First-principles data

Within r²SCAN+SOC, the (11-20) surface of MgCd3STe3 in R3m (6.7 Å film) (remark: doubtful: it includes the strain energy of another functional's geometry) is found to have a surface energy per unit area of 0.32 J m⁻².
A (010)-oriented surface of YScTe₃ in P2₁/m (6.3 Å film) was studied in PET-OMAD-S (machine-learned potential), where its surface energy per unit area equals 0.68 J m⁻².
Within BLYP, the (110) surface of ScPtPdIn in F-43m (4.6 Å film) (remark: doubtful: it includes the strain energy of another functional's geometry) is found to have a surface energy per unit area of 0.71 J m⁻².
Within DFT (PBEsol), a (100)-oriented surface of rutile-type ruthenium oxide (11.2 Å film) is found to have a surface energy per unit area of 1.67 J m⁻².
Within SevenNet-0 (machine-learned potential), a (010)-oriented surface of Ru₃GaAl₂ in Cmmm (12.6 Å film) is found to have a surface energy per unit area of 2.41 J m⁻².
The (110) surface of ScRh4 in I4/m (12.9 Å film) was studied in DFT (PBEsol), where its surface energy per unit area equals 2.87 J m⁻².
A (110)-oriented surface of MoPt₅Cu₄ in P4/mmm (3.9 Å film) was studied in EAM (force field), where its surface energy per unit area equals 2.47 J m⁻².
The (11-20) surface of BaIrGa2 in R-3m (4.3 Å film) was studied in r2SCAN meta-GGA, where its surface energy per unit area equals 0.82 J m⁻².
A (100)-oriented surface of HfFeNiSi₂ in I4̄m2 (7.4 Å film) was studied in PET-OMat-S (machine-learned potential), where its surface energy per unit area equals 2.33 J m⁻².
Within PET-MAD-S 1.6 (machine-learned potential), a (001)-oriented surface of Rb₂CaBr₄ in C2/m (8.1 Å film) is found to have a surface energy per unit area of 0.19 J m⁻².
Within r2SCAN meta-GGA, a (010)-oriented surface of SrAgVTe₃ in P2₁/m (4.2 Å film) (remark: doubtful: it includes the strain energy of another functional's geometry) is found to have a surface energy per unit area of 0.33 J m⁻².
A (101)-oriented surface of Ta₂VMo₃ in P4/mmm (11.9 Å film) was studied in PET-MAD-S 1.6 (machine-learned potential), where its surface energy per unit area equals 3.17 J m⁻².
A (100)-oriented surface of Cs₂OsO₂Cl₄ in I4/mmm (3.6 Å film) was studied in r2SCAN meta-GGA, where its surface energy per unit area equals 0.16 J m⁻².
Within HSE06 hybrid DFT, the (11-20) surface of IrCu3Al6 in P3m1 (4.1 Å film) (remark: doubtful: it includes the strain energy of another functional's geometry) is found to have a surface energy per unit area of 1.43 J m⁻².
Within PET-OMat-S (machine-learned potential), a (110)-oriented surface of Ti₅Zn₄Al in P4/mmm (4.0 Å film) is found to have a surface energy per unit area of 1.55 J m⁻².
Within r2SCAN meta-GGA, a (0001)-oriented surface of Pt₃Pd in P6₃/mmc (9.3 Å film) is found to have a surface energy per unit area of 1.43 J m⁻².